First-principles data

According to PBEsol on HSE06 geometries, a gold substitutional complexed with a gallium substitutional in Si (charge +1, spin 1/2, about Cs symmetry, nucleus: Au with 3 Si at 2.42 to 2.44 Å and 1 Ga at 2.64 Å, part of the defect, 2.42 Å from the atom with the most spin) (remark: transition-metal guests' couplings missed their lab check) has an isotropic HFCC of gold-197 of -14.0 MHz and a b(¹⁹⁷Au) (A_∥ = A_iso + 2b) of 12.6 MHz.